{"formula": "cubic germanium selenide", "xc": "DFT (PBE)", "isotropic shear modulus μ (Hill approximation) [GPa]": 43.05, "VRH Young's modulus [GPa]": 103.4, "C11 [GPa]": 155.8, "C12 [GPa]": 8.44, "C44 [GPa]": 29.57, "polycrystalline Poisson's ratio ν (Hill average)": 0.201}
{"formula": "hafnium nitride (HfN)", "sg": "Fm-3m", "case": "lattice fixed to that of NbN", "xc": "DFT (PBE)", "⟨dNN⟩ [Å]": 2.209, "mean distance between the hafnium site and the 6 closest atoms [Å]": 2.209}
{"formula": "CoNiAl2", "sg": "P4/mmm", "xc": "MEAM (force field)", "remark": "doubtful: it relaxed to a cell whose proportions differ from the given one's by over 8%", "average volume per atom [A^3/atom]": 12}
{"formula": "Rb2CdSnIBr5", "sg": "Pmmm", "case": "lattice fixed to that of Rb2PbSnIBr5", "xc": "revPBE+D3(BJ)", "calculated energy gap [eV]": 0.2}
{"formula": "CuIn2", "sg": "Fm-3m", "xc": "DFT (PBEsol)", "remark": "without LO-TO splitting", "highest phonon wavenumber at q = 0 (without LO–TO splitting) [1/cm]": 159}
{"formula": "Fe3Al", "sg": "Fm-3m", "case": "at 12 GPa", "xc": "DFT (PBEsol)", "lattice parameter a [Å]": 5.562, "D_calc [g/cc]": 7.507, "⟨dNN⟩ [Å]": 2.409, "shortest Fe–X distance (X any atom) [Å]": 2.409, "experiment": "Fe3Al (D0_3, Fm-3m) at ambient pressure: a = 5.791 Å; Fe3Al (DO3, Fm-3m) at ambient pressure: density 6720 kg/m³ (nominal Fe3Al, alloy listed with about 2.5 wt% Cr and 1 wt% Nb)"}
{"formula": "Mn6FeNi7", "sg": "P4/mmm", "case": "(001) biaxial strain, ε = -3%", "xc": "DFT (PBE)", "calculated energy gap [eV]": 0.0}
{"formula": "RhAl5", "sg": "Amm2", "xc": "vdW-DF-cx", "electronic density of states near the Fermi level (within about 0.2 eV) [states/eV per atom]": 0.396}